DFT results

monoclinic CoV2O10P2 (P2_1/c, #14), (001) facet, O-terminated, with a half layer of P and 2 O beneath, from the bulk band edges / r2SCAN+U / valence band maximum below the vacuum level 7.02 eV
Ba2OTe (P4/nmm), (100) surface, ending in Ba2OTe over Ba2OTe, from the bulk band edges / HSE / valence band maximum below the vacuum level 4.22 eV
orthorhombic MoCaSr2O6 (Pmmn, #59), (100) facet, O-terminated, with O beneath, from the bulk band edges / HSE / valence band maximum below the vacuum level 6.82 eV
Sr2NiTeO6 (Fm-3m), (100) surface, ending in half a plane of Sr2O2 over NiTeO4, Sr2O2 and NiTeO4, from the bulk band edges / HSE / valence band maximum below the vacuum level 4.89 eV
orthorhombic MnCu2SiS4 (Pmn2_1, #31), (010) facet, terminated by 2 S, with 2 Cu beneath, from the bulk band edges / r²SCAN / valence band maximum below the vacuum level 5.29 eV
orthorhombic sodium yttrium borohydride (C222_1, #20), (110) facet, Na-terminated, with 3 H beneath, from the bulk band edges / HSE / valence band maximum below the vacuum level 8.67 eV
orthorhombic VGaMgO4 (Imma, #74), (001) facet, terminated by 2 O, with 2 Mg beneath, from the bulk band edges / HSE / valence band maximum below the vacuum level 5.82 eV
orthorhombic LiZn(CO3)(OH) (Pmn2_1, #31), (100) facet, LiZn(CO3)(OH)-terminated, with LiZn(CO3)(OH) beneath, from the bulk band edges / HSE / valence band maximum below the vacuum level 7.78 eV
monoclinic HfTeO5 (C2/c, #15), (11-2) facet, terminated by 2 O, with O beneath, from the bulk band edges / r²SCAN / valence band maximum below the vacuum level 7.57 eV
chalcopyrite CdSnP2 (I-42d), (101) surface, ending in half a plane of P over Cd, P and Sn, from the bulk band edges / HSE / valence band maximum below the vacuum level 5.05 eV
orthorhombic NiLa2O3F2 (Cccm, #66), (110) facet, La-terminated, with F beneath, from the bulk band edges / r2SCAN+U / valence band maximum below the vacuum level 3.37 eV
anorpiment (arsenic trisulfide) (P-1, #2), (001) facet, S-terminated, with As, S, As, S and S beneath, from the bulk band edges / HSE / valence band maximum below the vacuum level 6.01 eV
orthorhombic MgBa4Si2N6 (Fddd, #70), (010) facet, N-terminated, with Ba4MgSi2N4 beneath, from the bulk band edges / r²SCAN / valence band maximum below the vacuum level 2.78 eV
beta-SnS (Cmcm), (131) surface, ending in Sn over S, from the bulk band edges / r2SCAN+rVV10 / valence band maximum below the vacuum level 4.46 eV; vs expt.: SnS (Pnma): ionisation energy = 4.71 eV (single crystal, 300 K, XPS)
hexagonal SnCuLa3Se7 (P6_3, #173), (10-10) facet, Se-terminated, with Se and La beneath, from the bulk band edges / HSE / valence band maximum below the vacuum level 5.88 eV
Pt2SnSe6 (C2/m), (20-1) surface, ending in Se over 2 Se, from the bulk band edges / HSE / valence band maximum below the vacuum level 5.55 eV
rhombohedral aluminum selenate (R-3, #148), (0001) facet, Al-terminated, with 3 O and 3 O beneath, from the bulk band edges / r²SCAN / valence band maximum below the vacuum level 9.47 eV
rhombohedral Ba7PdB6O18 (R-3, #148), (10-11) facet, Ba-terminated, with 2 O beneath, from the bulk band edges / HSE / valence band maximum below the vacuum level 4.88 eV
tetragonal SnZn2SiAs4 (I-4, #82), (001) facet, terminated by a half layer of ZnSn, with 2 As beneath, from the bulk band edges / HSE / valence band maximum below the vacuum level 4.66 eV
B1 scandium nitride, (110) facet, ScN-terminated, with ScN beneath, from the bulk band edges / r²SCAN / valence band maximum below the vacuum level 3.52 eV
cubic antiperovskite Ca3GeO (Pm-3m), (210) surface, ending in half a plane of CaGe over Ca2O, from the bulk band edges / r²SCAN / valence band maximum below the vacuum level 2.65 eV
rhombohedral ScRbO2 (R-3m, #166), (10-11) facet, terminated by a half layer of Rb, with O beneath, from the bulk band edges / r²SCAN / valence band maximum below the vacuum level 2.40 eV
HgZnS2 (Cm), (30-1) surface, ending in Hg2Zn2S3 over S, from the bulk band edges / r²SCAN / valence band maximum below the vacuum level 6.04 eV
tetragonal SnPb3Te4 (P4/mmm, #123), (110) facet, SnPb3Te4-terminated, with SnPb3Te4 beneath, from the bulk band edges / r2SCAN+rVV10 / valence band maximum below the vacuum level 4.18 eV
tetragonal NiBa2F6 (I4/mmm, #139), (101) facet, terminated by a half layer of F, with Ba beneath, from the bulk band edges / r2SCAN+U / valence band maximum below the vacuum level 7.23 eV
tetragonal Ba3GeO5 (I4/mcm, #140), (101) facet, terminated by a half layer of O, with O and Ba beneath, from the bulk band edges / r²SCAN / valence band maximum below the vacuum level 4.32 eV
orthorhombic Rb2TeSe2 (Cmc2_1, #36), (110) facet, Rb-terminated, with Se and Te beneath, from the bulk band edges / r2SCAN+rVV10 / valence band maximum below the vacuum level 4.08 eV
rhombohedral Ga4CdSb4S (R3m, #160), (01-120) facet, CdS-terminated, with Ga4Sb4 beneath, from the bulk band edges / r2SCAN+rVV10 / valence band maximum below the vacuum level 4.66 eV
orthorhombic CoFeO5P (Pnma, #62), (010) facet, terminated by a half layer of Co, with O beneath, from the bulk band edges / HSE / valence band maximum below the vacuum level 7.42 eV
monoclinic BaCrP2O8 (C2/m, #12), (001) facet, terminated by a half layer of Ba, with O beneath, from the bulk band edges / HSE / valence band maximum below the vacuum level 5.03 eV
orthorhombic germanium difluoride (Pnma, #62), (120) facet, F-terminated, with Ge beneath, from the bulk band edges / HSE / valence band maximum below the vacuum level 7.64 eV
orthorhombic barium orthosilicate, (101) facet, terminated by 2 O, with Ba beneath, from the bulk band edges / HSE / valence band maximum below the vacuum level 5.84 eV